First-principles data

1. monoclinic BeCN2 in Cm: HSE computed E_g (monolayer) 3.93 eV
2. DySBr in Pmmn: r2SCAN+rVV10 (remark: 4f levels left out) computed E_g (monolayer) 3.32 eV
3. monoclinic LiTl3S2 in C2/m: HSE computed E_g (monolayer) 2.34 eV
4. GaSnS3 in P21: r2SCAN+rVV10 computed E_g (monolayer) 0.00 eV
5. Bi2O2(TeO3) in Aem2: HSE computed E_g (monolayer) 3.98 eV
6. rhombohedral Bi2MgS4 in R-3m: HSE computed E_g (monolayer) 2.11 eV
7. BeTe in R-3m: HSE computed E_g (monolayer) 2.71 eV
8. monoclinic C8H7KS2 in P2_1/c: HSE computed E_g (monolayer) 2.81 eV
9. triclinic LiWCl6 in P1: r2SCAN+U+rVV10 computed E_g (monolayer) 1.38 eV, computed smallest monolayer direct gap within a single spin channel 1.38 eV, computed monolayer band gap with spin-orbit coupling 1.29 eV
10. orthorhombic CdSnSCl2 in Cmcm: HSE computed E_g (monolayer) 3.92 eV
11. orthorhombic TiTe3 in Cmcm: r2SCAN+rVV10 computed E_g (monolayer) 0.00 eV
12. trigonal MgSe2O6F2 in P-3: HSE computed E_g (monolayer) 6.18 eV
13. monoclinic C4H6CuN8 in P2_1/c: HSE computed E_g (monolayer) 4.07 eV
14. SrGe2I6 in C2/m: HSE computed E_g (monolayer) 3.08 eV
15. Bi3SBr7 in P3m1: HSE computed E_g (monolayer) 3.02 eV
16. rhombohedral CrSiS3 in R-3: HSE computed E_g (monolayer) 2.61 eV
17. CrTiV2O10 in P-4m2: HSE computed E_g (monolayer) 2.74 eV
18. CrPoBr in P3m1: HSE computed E_g (monolayer) 0.63 eV
19. monoclinic NbOI2 in C2: r2SCAN+rVV10 computed E_g (monolayer) 1.16 eV, computed smallest direct gap of the isolated layer 1.20 eV, computed monolayer band gap with spin-orbit coupling 1.10 eV
20. orthorhombic SbOF in Pnma: HSE computed E_g (monolayer) 4.48 eV
21. CH5NTeZn in Pbca: HSE computed E_g (monolayer) 3.60 eV
22. Ca2Bi10O17 in P1: r2SCAN+rVV10 computed E_g (monolayer) 3.23 eV, computed smallest direct gap of the isolated layer 3.23 eV, computed monolayer band gap with spin-orbit coupling 2.94 eV
23. C2H5CuO4P in P21/c: r2SCAN+rVV10 computed E_g (monolayer) 1.89 eV, computed smallest direct gap of the isolated layer 1.90 eV
24. La2Bi7O14 in P1: HSE computed E_g (monolayer) 1.25 eV